Calculated properties

Q: What does binary-encounter-Bethe (BEB) theory on G0W0 levels//ωB97X-D3(BJ) give for gaseous PF5 (name: phosphorus pentafluoride) (remark: not checked against measurements)?
A: The peak position of the electron-impact ionization cross section is 122 eV.

Task: estimate the LAK on r2SCAN geometries result for an O atom (bonded to 3 In; 2.87 Å from the defect) at interstitial H (charge -1; as H on metal; nearest metals In at 1.8 Å, In at 1.9 Å, Zn at 2.7 Å, Zn at 3.4 Å and In at 3.4 Å) in amorphous indium gallium zinc oxide with an atomic ratio of In:Ga:Zn = 5:1:3 (remark: such values missed their lab check; a learned potential made the glass; usually not the lowest form at this charge; includes a lasting rearrangement of the glass).
Answer: ¹⁷O C_Q 3.55 MHz

Task: estimate the r2SCAN+rVV10 result for a B atom (bonded to 3 Cl, and to O of the surface) of intact adsorbed BCl3 on AlN(0001) with three OH and one H₂O per four outermost Al atoms, one on each (surface concentration Γ = 1.00 nm⁻²) (remark: the slab has an unscreened polarization field; the surface is metastable, as it has a lower form; a bond of the surface opens).
Answer: shortest B–Cl bond length 1.91 Å, d_max(B–Cl) 1.96 Å, B–O(surf) bond length 1.35 Å and vertical distance above the highest heavy atom of the adsorbate-free surface 1.4 Å

Task: estimate the r²SCAN result for Ta segregated to the coincidence interface between Ru(0001) and N-terminated wurtzite AlN(0001̄) (minimum-energy site, areal solute density 1/0.76 nm⁻², commensurate 4:3 surface cells, θ = 30°, ε(AlN) = 0.5%, 0.5%) (remark: an idealized interface, with no sites tried inside the AlN).
Answer: nearest N neighbour distance from the Ta solute 2.33 Å, nearest Ru neighbour distance from the Ta solute 2.60 Å, nearest Al neighbour distance from the Ta solute 2.88 Å, Bader charge on the Ta solute atom 1.68 e, μ_Hirshfeld(Ta solute) 0.00 μB and tantalum solute atomic volume from Voronoi analysis 13.3 Å3

Q: What does r2SCAN ΔSCF on HSE06 geometries give for a Si atom (bonded to 3 N at 1.71 to 1.80 Å and 1 Si at 2.26 Å; 2.3 Å from the defect's centre; 3.6 Å into the amorphous Si3N4 from the interface) at an N vacancy (charge -1; 3.2 Å into the amorphous Si3N4 from the interface) in a stack of Si₃N₄/Si(001) interface (remark: atoms' shifts narrowly missed their lab check; one small model of the interface; the frozen core made Si's shifts 12% too large in test molecules)?
A: The change in the same atom's Si 2p binding energy on introducing the defect is -1.59 eV.

Q: What does ωB97M-V//ωB97X-D3(BJ) give for the gas-phase protolysis Mo((CH3)3CN)2(N(CH3)2)2 + N2H4 → Mo((CH3)3CN)2(N(CH3)2)(NH2NH) + HN(CH3)2?
A: The ratio of the Eckart tunneling-corrected to the uncorrected rate constant for the highest TS at 100 °C is 3.1, the ratio of the Eckart tunneling-corrected to the uncorrected rate constant for the highest TS at 200 °C is 2, the ratio of the Eckart tunneling-corrected to the uncorrected rate constant for the highest TS at 300 °C is 1.6 and the ratio of the Eckart tunneling-corrected to the uncorrected rate constant for the highest TS at 400 °C is 1.4.

Task: estimate the r²SCAN result for Ta on the Si site in hafnon (HfSiO₄).
Answer: Ta–O nearest-neighbour bond length for charge +1 1.82 Å, Ta off-site displacement, q = +1 0.00 Å, Ta–O nearest-neighbour bond length for charge 0 1.87 Å, Ta off-site displacement, q = 0 0.00 Å, Ta–O nearest-neighbour bond length for charge -2 1.90 Å and Ta off-site displacement, q = -2 0.50 Å

Task: estimate the r2SCAN + one-dimensional multiphonon theory with HSE06 coupling result for a Ni interstitial defect in monoclinic HfO₂ (total spin moment of 1 μB in the -1 charge state and 0 μB in the -2 charge state) (remark: one charge is never the lowest (negative U); one vibration describes it poorly; such values missed their lab check badly, and real capture can be far faster).
Answer: electron-capture cross section of the -1 charge state at room temperature, direct multiphonon process 4.1e-20 cm²

Task: estimate the HISS result for a Si dangling bond (backed by three C) with added Cl near the interface of SiO2 on the polar faces of 4H-SiC (model 3) (0.7 Å into the 4H-SiC from interface 1, the Si face, (0001), of 4H-SiC against SiO2) (remark: one site in one model; the site was built around H, so may be tight; a lower structure may be missing; its depth differs with its charge; not checked against measurements).
Answer: binding energy of Cl relative to a free Cl atom (positive if bound), charge state 0 before and after binding 4.43 eV, binding energy relative to an isolated Cl atom (positive if bound) with the Fermi level at the 4H-SiC valence band maximum 2.61 eV, chlorine binding energy referenced to the isolated atom (Fermi energy at the center of the 4H-SiC bandgap, positive if favorable) 4.43 eV and energy released on binding a free Cl atom with the Fermi level at the bottom of the 4H-SiC conduction band 4.07 eV

Task: estimate the PBEsol on r2SCAN+rVV10 geometries result for an MFM capacitor at V = 0 (film: Pca21 Hf₀.₅Zr₀.₅O₂ (001), both electrodes: Mo (110)) (8 cation planes thick, ordered alloy, bcc Mo strained to fit the film, abrupt single-domain model, polarization counted from cubic fluorite, with Zn in place of all the outermost cations and 1 O removed for each outermost cation at its top interface) (remark: not checked against measurements).
Answer: ΦBn(P↑) − ΦBn(P↓), averaged over both interfaces -0.20 eV and energy difference between polarization states (up minus down) -0.70 J/m2

Task: estimate the LAK on r2SCAN geometries result for an In atom (neighbours O at 2.08, 2.10, 2.23, 2.26 and 2.28 Å; nearest metal Zn at 3.03 Å; 6.22 Å from the defect) at an O vacancy holding one H (charge 0; as H on metal; the missing O was bonded to 1 Ga and 2 Zn; nearest metals Ga at 1.9 Å, Zn at 1.9 Å, Zn at 2.2 Å, Zn at 3.4 Å and Ga at 3.8 Å) in InGaZnO₄ (amorphous) (remark: not checked against measurements; a learned potential made the glass; it may ionize in a larger cell; the isotropic part lacks core polarization; this form is never the stable one in HSE06).
Answer: ¹¹⁵In isotropic hyperfine coupling constant 62.3 MHz, principal value of A(¹¹⁵In) with the smallest magnitude 62.0 MHz, principal hyperfine parameter Aii of ¹¹⁵In (second largest in magnitude) 62.0 MHz and largest-magnitude principal value of the ¹¹⁵In hyperfine tensor 62.9 MHz

Q: What does ωB97X-D3(BJ) give for the gas-phase ligand exchange Pt(acac)2 + AlI3 → Pt(acac)I + Al(acac)I2 (acac: acetylacetonate)?
A: The activation entropy at 298 K and 1 bar relative to the separated reactants on the singlet surface is -195.4 J/(mol K) and the ZPVE term in the enthalpy barrier for the singlet channel with respect to infinitely separated reactants is 1.1 kJ mol⁻¹.

Task: estimate the r2SCAN ΔSCF on HSE06 geometries result for an O atom (bonded to 1 Al at 1.84 Å, 1 In at 2.11 Å and 1 Hf at 2.14 Å; bonded to the added Al; 1.4 Å into the amorphous In2O3 from the interface) at Al on In's site with added H (charge +1; 3.5 Å into the amorphous In2O3 from the interface) in a stack of amorphous HfO₂ film on amorphous In₂O₃ (remark: atoms' shifts narrowly missed their lab check; one small model of the interface; includes a wider rearrangement of the stack).
Answer: change in the same atom's O 1s binding energy on introducing the defect 0.76 eV

Q: What does PBEsol on r2SCAN geometries give for an extra Ge atom in amorphous Ta4N5 (relaxed from the largest voids, mean over sites) (remark: the same calculation in r2SCAN missed its lab check; a learned potential made the glass; other atoms move most in some hops; some hops end in hardly any well; single hops understate the barrier to diffusion)?
A: The minimum migration energy for one hop is 2.01 eV.

Q: What does PW6B95-D3(BJ)//ωB97X-D3(BJ) give for the ligand-exchange pathway from WOF₄ + In(CH₃)₃ to WO(CH₃)F₃ + In(CH₃)₂F in the gas phase (remark: not checked against measurements)?
A: The enthalpy of the singlet transition state for step 2 of 2 relative to the separated reactants at 298 K is 4.3 kJ mol⁻¹.

Task: estimate the rev-vdW-DF2 result for solid Ti(C6H10NO2)2(OtBu)2 (C6H10NO2 has SMILES CC([O-])=CC(=O)N(C)C) (molecular solid, C2/c, 2 f.u. per primitive cell) (remark: this method missed its lab check on differences between like compounds; this functional's sublimation energies depend on the pseudopotentials).
Answer: enthalpy of sublimation at 298 K 150.5 kJ mol⁻¹

Q: What does GGA-PBEsol give for the band of the antisymmetric Si-C stretch of CH3 bonded to Si (mixed with the Al-O stretch of OH bonded to two Al; 2 modes per cell) at the reacting site before the step O-SiMe3* + Al2Me6 → O-Al2Me5* + SiMe4 (earlier: SiMe3(NMe2) binds at O-H and loses NMe2 as HNMe2) on hydroxylated α-Al2O3(0001), with 15.3 bridging OH per nm² (1.4 nm² cell)?
A: The average length of the stretching bonds is 1.885 Å.

Q: What does r2SCAN on HSE06 geometries give for a defect pair of F on the O site and Zn on the In site in bixbyite In₂O₃ [Ia3̄, #206] (charge +1, spin 1/2, on the In site with 6 O at a mean 2.19 Å, about C1 symmetry, nucleus: Zn with 5 O at 2.04 to 2.12 Å, part of the defect, 2.06 Å from the atom with the most spin) (remark: the isotropic part lacks core polarization)?
A: The ⁶⁷Zn isotropic hyperfine interaction A_iso is -56.9 MHz and the axial hyperfine parameter b(⁶⁷Zn) (where A∥ = a + 2b) is -7.53 MHz.

Task: estimate the transition-state theory with Eckart tunneling on ωB97M-V//ωB97X-D3(BJ) result for the gas-phase conversion of TiI₄ to Ti(CH₃CH₂O)I₃ via protonolysis by CH₃CH₂OH with release of HI (remark: this method missed its lab check on rates).
Answer: log10 of the bimolecular rate constant in cm³/(molecule·s) at 100 °C (high-pressure limit) -16.4, log10 of the bimolecular rate constant in cm³/(molecule·s) at 200 °C (high-pressure limit) -16.0, log10 of the bimolecular rate constant in cm³/(molecule·s) at 300 °C (high-pressure limit) -15.7 and log10 of the bimolecular rate constant in cm³/(molecule·s) at 400 °C (high-pressure limit) -15.4

Task: estimate the r2SCAN on HSE06 geometries result for a defect pair of Sn on the Ga site and the Ga vacancy in GaAs (charge 0, spin 1, about Cs symmetry, nucleus: As with 4 Ga at 2.45 to 2.48 Å, 4.1 Å from the atom with the most spin, mean of 2 alike) (remark: probably depends on the cell's size; the isotropic part lacks core polarization; in a test radical the isotropic part was over 25% off the all-electron value).
Answer: ⁷⁵As isotropic hyperfine coupling constant a_iso 9.88 MHz and ⁷⁵As anisotropic hyperfine constant b (A∥ = a + 2b) 9.26 MHz

Q: What does RPBE//rev-vdW-DF2 give for the reaction Ru(C2H5)Cp(CO)2* → Ru(cyclo[CCHCHCHCH])(C2H5)(CO)2* + H* on Ru(10-15) precovered with 4.1 C2H5 per nm² (1.69 nm² cell) (remark: the barrier may be far too high, as the path may not begin at the reactant's lowest pose; the reactant is unbound in this method, so this means little)?
A: The transition-state energy relative to the adsorbed reactant is 1.54 eV.

Task: estimate the r²SCAN result for the B20 CoSi(001) / 7 atomic planes of N-terminated rock-salt TiN(111) / B20 CoSi(001) junction (listed from the bottom up, matched at 5:12:5 surface cells, strained by up to 2.4%, each crystal's close-packed rows turned from the last one's by 7° then 7°) (remark: this method missed its lab check; an idealized interface).
Answer: adhesion work of the lower CoSi–TiN interface 1.66 J/m2

Task: estimate the G0W0@ωB97X-D3(BJ)//ωB97X-D3(BJ) result for gaseous Ta(NH2)2 (name: diamidotantalum) (remark: not checked against measurements).
Answer: binding energy of occupied level 1, counted from the highest, with levels of like energy grouped 6.2 eV, binding energy of occupied level 2, counted from the highest, with levels of like energy grouped 6.7 eV, binding energy of occupied level 3, counted from the highest, with levels of like energy grouped 7.0 eV, binding energy of occupied level 4, counted from the highest, with levels of like energy grouped 10.0 eV, binding energy of occupied level 5, counted from the highest, with levels of like energy grouped 10.7 eV and binding energy of occupied level 6, counted from the highest, with levels of like energy grouped 13.0 eV

Task: estimate the r2SCAN on HSE06 geometries result for Ga on Si's site next to interstitial Co in diamond cubic Si [Fd-3m] (charge 0, spin 1, about C3v symmetry, nucleus: Ga with 4 Si at 2.35 to 2.45 Å and 1 Co at 2.43 Å, part of the defect, 2.43 Å from the atom with the most spin) (remark: the isotropic part lacks core polarization; in a test radical the isotropic part was over 25% off the all-electron value).
Answer: gallium-69 contact hyperfine constant 1.86 MHz and b(⁶⁹Ga) (axial hf term, A∥ = a + 2b) -7.28 MHz